DFT results

Task: estimate the ωB97M-V/SMD//B3LYP-D4 result for Ga–N bond cleavage in GaCl2(H2O)-NH2 (a cluster model of GaN) by HBr in aqueous solution (via initial addition of the incoming ligand to the metal, 1 M etchant as a preformed complex, 3 added explicit waters) (remark: this method missed its lab check; includes the metal's uptake of water; the metal may hold too few waters).
Answer: ΔE_elec of TS1 (Ga-Br formation) vs. separated reactants -56.4 kJ mol⁻¹ and relative electronic energy of transition state 2 (Ga-N scission and H transfer, separated reactants as zero) -9.2 kJ mol⁻¹

Task: estimate the r²SCAN result for the ZrB2(11-20) surface in P6/mmm, no. 191 (AlB2-type structure, 15.8 Å slab relaxed in a 1×1 surface cell, cleaved between planes 1.58 Å apart, mixed Zr/B termination on both faces, for the topmost Zr atom).
Answer: atomic displacement along the outward surface normal from the bulk-truncated position 0.07 angstrom, displacement parallel to the surface from the ideal bulk site 0.00 angstrom, q_Bader 1.62 e and shortest zirconium-boron distance 2.57 angstrom

Task: estimate the HSE06 ΔSCF on r²SCAN geometries result for the N_P–Te_P complex in zinc-blende GaP in F-43m, no. 216 (charge +1, atom: Te with 4 Ga at 2.63 to 2.67 Å, part of the defect) (remark: such values missed their lab check, which had only other elements; one k-point can split like atoms by about 0.3 eV).
Answer: Te 3d binding energy minus that of tellurium substituting for phosphorus in charge state +1 -0.03 eV

Q: What does RPBE ΔSCF on r²SCAN+rVV10 geometries give for a Hf atom (bonded to 4 I, and to N of the surface) of intact adsorbed HfI4 on bare cubic TaN(100), distorted (coverage 0.65 per nm²) (remark: not checked against measurements; the thin slab distorts; the surface is metastable, as it has a lower form; the slab is probably too thin, so it may be 0.4 eV off; less sure for a transition metal in a compound)?
A: The work-function-corrected Hf 4f7/2 binding energy shift vs. Hf with 4 bonded I neighbours in HfI4 vapour (Φ of the adsorbate-free surface added) is -4.44 eV.